We ran r2SCAN meta-GGA on C2/m β-Ga2O3 with 4.17% Bi-for-Ga substitution (1.6×10²¹ dopants per cm³) (ordered array of neutral impurities, 6 nearest-neighbor O, pure host's r2SCAN lattice, local symmetry Cs, spin-orbit coupling neglected) (remark: not checked against measurements) and found that its shift on doping of the lowest level into which the valence band edge splits is -0.062 eV, its spectral weight of the lowest level into which the valence band edge splits is 14 %, its shift on doping of the second-lowest level into which the valence band edge splits is 0.002 eV and its spectral weight of the second-lowest level into which the valence band edge splits is 73 %.

When Tl-doped diamond (Fd-3m) with [Tl] = 2.8×10²¹ cm⁻³ (1.56 at.% on C sites) (neutral dopants arranged periodically, fixed undoped r2SCAN cell, without spin-orbit interaction) is calculated with r2SCAN meta-GGA (remark: not checked against measurements; the valence band edge is ill-defined), the shift on doping of the lowest level into which the valence band edge splits (majority spin) is -0.699 eV, the spectral weight of the lowest level into which the valence band edge splits (majority spin) is 62 %, the shift on doping of the second-lowest level into which the valence band edge splits (majority spin) is 1.198 eV and the spectral weight of the second-lowest level into which the valence band edge splits (majority spin) is 32 %.

We ran LAK on r2SCAN geometries on MgZnO2 (Pmc21) with Hf on 3.12% of the Zn sites (6.6×10²⁰ cm⁻³) (ordered alloy, periodic array of neutral dopants, at the undoped r2SCAN lattice, no spin-orbit coupling) (remark: not checked against measurements) and found that its shift on doping of the lowest level into which the valence band edge splits is -0.036 eV, its spectral weight of the lowest level into which the valence band edge splits is 13 %, its shift on doping of the second-lowest level into which the valence band edge splits is 0.007 eV and its spectral weight of the second-lowest level into which the valence band edge splits is 68 %.

We ran r2SCAN meta-GGA on SnO2 (P42/mnm) with S on 1.04% of the O sites (5.7×10²⁰ cm⁻³) (periodic array of neutral dopants, at the undoped r2SCAN lattice, site symmetry m, no spin-orbit coupling) (remark: not checked against measurements; another form is close in energy, and other methods may prefer it) and found that its shift on doping of the lowest level into which the valence band edge splits is -0.049 eV, its spectral weight of the lowest level into which the valence band edge splits is 85 %, its shift on doping of the second-lowest level into which the valence band edge splits is 0.358 eV and its spectral weight of the second-lowest level into which the valence band edge splits is 11 %.

When 4H-SiC (P63mc) with Pb on 1.56% of the Si sites (7.6×10²⁰ cm⁻³) (periodic array of neutral dopants, site beside 4 C (hexagonal), at the undoped r2SCAN lattice, site symmetry 3m, no spin-orbit coupling) is calculated with TASK on r2SCAN geometries (remark: not checked against measurements; another form is close in energy, and other methods may prefer it), the shift on doping of the lowest level into which the valence band edge splits is -0.376 eV, the spectral weight of the lowest level into which the valence band edge splits is 8 %, the shift on doping of the second-lowest level into which the valence band edge splits is 0.031 eV and the spectral weight of the second-lowest level into which the valence band edge splits is 90 %.

We ran r2SCAN meta-GGA on 3C-SiC:V (F-43m, [V] = 1.5×10²¹ cm⁻³, 3.12% of C sites) (neutral dopants in a periodic supercell, lattice constants fixed at the undoped r2SCAN values, 3m site symmetry, without SOC) (remark: not checked against measurements; its carriers are neither clearly free nor bound; the valence band edge is ill-defined) and found that its shift on doping of the lowest level into which the valence band edge splits (majority spin) is -0.313 eV, its spectral weight of the lowest level into which the valence band edge splits (majority spin) is 65 %, its shift on doping of the second-lowest level into which the valence band edge splits (majority spin) is 0.508 eV and its spectral weight of the second-lowest level into which the valence band edge splits (majority spin) is 22 %.

When 2H-WSe2 (P63/mmc) with Zr on 4.17% of the W sites (6.7×10²⁰ cm⁻³) (bulk layered crystal, periodic array of neutral dopants, at the undoped r2SCAN+rVV10 lattice, no spin-orbit coupling) is calculated with LAK on r2SCAN+rVV10 geometries (remark: not checked against measurements), the shift on doping of the lowest level into which the valence band edge splits is -0.565 eV, the spectral weight of the lowest level into which the valence band edge splits is 12 %, the shift on doping of the second-lowest level into which the valence band edge splits is 0.141 eV and the spectral weight of the second-lowest level into which the valence band edge splits is 86 %.

When Ge (Fd-3m) with Mg on 1.56% of the Ge sites (6.8×10²⁰ cm⁻³) (periodic array of neutral dopants, at the undoped r2SCAN lattice, no spin-orbit coupling, conduction band edge taken at L) is calculated with LAK on r2SCAN geometries (remark: not checked against measurements), the shift on doping of the lowest level into which the valence band edge splits is -0.657 eV, the spectral weight of the lowest level into which the valence band edge splits is 15 %, the shift on doping of the second-lowest level into which the valence band edge splits is 0.223 eV and the spectral weight of the second-lowest level into which the valence band edge splits is 84 %.